DFT results

With r2SCAN meta-GGA, we obtain for ordered Cd0.75Mg0.25S in Cm a mean electron mass of 0.19 electron masses.